r2SCAN gives orthorhombic AlTi4SiN2 in Pmmn, No. 59 a shear modulus of 132 GPa and a Young's modulus of 318 GPa. an optimally tuned hybrid (PBE-based, with a spin-orbit correction) gives orthorhombic SnIn2MgO6 in Ibca, No. 73 a theoretical excess of the least direct gap over the band gap, by the optimally tuned hybrid of 0.03 eV.